Simulation summary

intermetallic FeNi2Cu (space group I4/mmm) by r2SCAN meta-GGA => principal EFG component V_zz at the Cu site -0.88 ×10²¹ V/m², Cu-site field-gradient asymmetry parameter 0.00, magnitude of e²qQ/h at the Cu site 4.70 MHz, highest-frequency Cu NQR line 2.35 MHz
K2Ni(SO4)2·6H2O (space group P21/c) by r2SCAN+U => principal EFG component V_zz at the K site 0.64 ×10²¹ V/m², K-site field-gradient asymmetry parameter 0.73, magnitude of e²qQ/h at the K site 0.931 MHz, highest-frequency K NQR line 0.505 MHz, principal EFG component V_zz at the Ni site -3.38 ×10²¹ V/m², Ni-site field-gradient asymmetry parameter 0.24